Calculated properties

r2SCAN+rVV10 gives a rutile cell of 16 TiO2 formula units with 1 Ti replaced with Er and 1 H inserted interstitially (most stable configuration found, fully relaxed cell, P1 symmetry) (remark: not checked against measurements; the rutile cell can't hold a distortion that may lower it; 4f levels left out) an O contribution to the valence band maximum of 0.97, a Ti contribution to the conduction band minimum of 0.95 and an O contribution to the conduction band minimum of 0.05. r2SCAN+rVV10 gives Ruddlesden-Popper Sr4Ti3O10 with 2 Ca for Sr in 2 formula units (lowest arrangement found, stress-free, space group Pc) (remark: not checked against measurements; the Ruddlesden-Popper cell can't hold tilts that may lower it) an O contribution to the valence band maximum of 0.98 and a Ti contribution to the conduction band minimum of 0.95.